Calculated properties

compound & space group & method & remark & transverse sound velocity v$_t$ of the polycrystalline aggregate [km s⁻¹] & Debye temperature derived from elastic moduli [K] \\
\hline
Sc3ZrTi2Co6 & Cmmm & PET-OMat-S (machine-learned potential) & - & 2.860 & 388.1 \\
Sr$_3$SSe$_2$ & Immm, no. 71 & DFT (PBEsol) & - & 2.661 & 287.1 \\
ordered NaAlSe$_{1.5}$S$_{0.5}$ & P1, no. 1 & PET-OMat-S (machine-learned potential) & - & 1.847 & 205.6 \\
PtTiCuAl & P42/mmc & DFT (PBEsol) & - & 2.297 & 320.0 \\
Ag$_3$VS$_2$Se$_2$ & Cmm2, no. 35 & DFT (PBEsol) & - & 1.538 & 172.7 \\
CuAu$_2$SbSe$_4$ & I-4, no. 82 & DFT (PBEsol) & - & 1.350 & 156.1 \\
ordered Ta$_{0.5}$Nb$_{0.5}$Ti$_{0.5}$Hf$_{1.5}$Si$_2$ & Pm, no. 6 & PET-OMat-S (machine-learned potential) & - & 3.266 & 420.4 \\
ordered BaMnSn$_{0.75}$Ge$_{0.25}$ & I4mm, no. 107 & DFT (PBEsol) & not the ground state & 1.778 & 194.0 \\